DFT results

* anatase TiO2 with 1 Al for Ti and 1 Cl for O in 8 formula units, lowest arrangement found, stress-free: r²SCAN+rVV10 (remark: this method missed its lab check; these methods wrongly put other TiO2 phases below rutile) total-energy difference (this phase minus rutile) 53.5 meV per formula unit
* brookite-phase TiO₂ with 1 magnesium substituted for titanium and 1 oxygen vacancy for every 16 formula units, most stable arrangement identified, cell fully relaxed at 0 GPa: DFT (LDA) (remark: the same calculation in r2SCAN+rVV10 missed its lab check; these methods wrongly put other TiO2 phases below rutile; the brookite cell's phonons weren't tested) total-energy difference (this phase minus rutile) -22.8 meV per formula unit
* anatase TiO2 with 2 Sc for Ti and 1 W for Ti in 8 formula units, lowest arrangement found, stress-free: DFT-PBEsol (remark: the same calculation in r2SCAN+rVV10 missed its lab check; these methods wrongly put other TiO2 phases below rutile) total-energy difference (this phase minus rutile) -47.2 meV per formula unit
* brookite TiO2 with 1 Zr for Ti in 16 formula units, stress-free: HSE06 on r²SCAN+rVV10 geometries (remark: the same calculation in r2SCAN+rVV10 missed its lab check; these methods wrongly put other TiO2 phases below rutile; the brookite cell's phonons weren't tested) total-energy difference (this phase minus rutile) -46.3 meV per formula unit
* anatase TiO2 with 2 B for Ti and 1 O vacancy in 12 formula units, lowest arrangement found, stress-free: DFT-PBEsol (remark: the same calculation in r2SCAN+rVV10 missed its lab check; the rutile cell is partly reconstructed; the rutile cell can't hold a distortion that may lower it; these methods wrongly put other TiO2 phases below rutile) total-energy difference (this phase minus rutile) -21.4 meV per formula unit
* anatase TiO2 with 1 Y for Ti and 1 P for Ti in 8 formula units, lowest arrangement found, stress-free: DFT (LDA) (remark: the same calculation in r2SCAN+rVV10 missed its lab check; the anatase cell is partly reconstructed; these methods wrongly put other TiO2 phases below rutile) total-energy difference (this phase minus rutile) -63.9 meV per formula unit
* α-PbO₂-like TiO₂ with Ce occupying 2 of the Ti sites in 8 formula units, single quasirandom configuration, fully relaxed at zero pressure: r²SCAN+rVV10 (remark: this method missed its lab check; the rutile cell is partly reconstructed; the α-PbO2-type cell is partly reconstructed; these methods wrongly put other TiO2 phases below rutile; the α-PbO2-type cell's phonons weren't tested) total-energy difference (this phase minus rutile) -122.6 meV per formula unit
* (Ba, F) co-doped anatase TiO₂ (1 Ba_Ti + 2 F_O in 8 f.u.), most stable arrangement identified, cell fully relaxed at 0 GPa: r²SCAN+rVV10 (remark: this method missed its lab check; the rutile cell is partly reconstructed; these methods wrongly put other TiO2 phases below rutile) total-energy difference (this phase minus rutile) -141.7 meV per formula unit
* anatase TiO₂:Er,Ta (1 Er and 1 Ta at Ti sites, 8-formula-unit cell), most stable arrangement identified, cell fully relaxed at 0 GPa: HSE06 on r²SCAN+rVV10 geometries (remark: the same calculation in r2SCAN+rVV10 missed its lab check; these methods wrongly put other TiO2 phases below rutile) total-energy difference (this phase minus rutile) -94.7 meV per formula unit
* TiO₂:N (anatase, 2 N in place of O plus 1 vacant O site per 16 f.u.), most stable arrangement identified, cell fully relaxed at 0 GPa: r²SCAN+rVV10 (remark: this method missed its lab check; these methods wrongly put other TiO2 phases below rutile) total-energy difference (this phase minus rutile) -29.8 meV per formula unit
* α-PbO₂-type TiO₂ with 1 Ba and 2 Ta both substituting for Ti per 16 formula units, most stable arrangement identified, cell fully relaxed at 0 GPa: HSE06 on r²SCAN+rVV10 geometries (remark: the same calculation in r2SCAN+rVV10 missed its lab check; the rutile cell is partly reconstructed; the rutile cell can't hold a distortion that may lower it; the α-PbO2-type cell is partly reconstructed; these methods wrongly put other TiO2 phases below rutile; the α-PbO2-type cell's phonons weren't tested) total-energy difference (this phase minus rutile) -63.9 meV per formula unit
* brookite-phase TiO₂ with 1 lead substituted for titanium and 1 oxygen vacancy for every 16 formula units, most stable arrangement identified, cell fully relaxed at 0 GPa: HSE06 on r²SCAN+rVV10 geometries (remark: the same calculation in r2SCAN+rVV10 missed its lab check; the rutile cell is partly reconstructed; the rutile cell can't hold a distortion that may lower it; the brookite cell is partly reconstructed; these methods wrongly put other TiO2 phases below rutile; the brookite cell's phonons weren't tested) total-energy difference (this phase minus rutile) -65.4 meV per formula unit
* α-PbO2-type TiO2 with 2 Zn for Ti and 2 O vacancies in 8 formula units, lowest arrangement found, stress-free: DFT (LDA) (remark: the same calculation in r2SCAN+rVV10 missed its lab check; the rutile cell is probably only metastable; the α-PbO2-type cell is probably only metastable; the α-PbO2-type cell is partly reconstructed; these methods wrongly put other TiO2 phases below rutile; the α-PbO2-type cell's phonons weren't tested) total-energy difference (this phase minus rutile) -132.2 meV per formula unit
* Hf-substituted brookite TiO₂ (4 Hf replacing Ti per 8 formula units), single quasirandom configuration, fully relaxed at zero pressure: DFT (LDA) (remark: the same calculation in r2SCAN+rVV10 missed its lab check; these methods wrongly put other TiO2 phases below rutile; the brookite cell's phonons weren't tested) total-energy difference (this phase minus rutile) -41.3 meV per formula unit
* (W, N) co-doped anatase TiO₂ (1 W_Ti + 2 N_O in 8 f.u.), most stable arrangement identified, cell fully relaxed at 0 GPa: HSE06 on r²SCAN+rVV10 geometries (remark: the same calculation in r2SCAN+rVV10 missed its lab check; these methods wrongly put other TiO2 phases below rutile) total-energy difference (this phase minus rutile) -102.9 meV per formula unit
* anatase cell of 8 TiO₂ units with dysprosium replacing 1 of the titanium atoms and 1 H in the interstices, most stable arrangement identified, cell fully relaxed at 0 GPa: HSE06 on r²SCAN+rVV10 geometries (remark: the same calculation in r2SCAN+rVV10 missed its lab check; these methods wrongly put other TiO2 phases below rutile) total-energy difference (this phase minus rutile) -77.4 meV per formula unit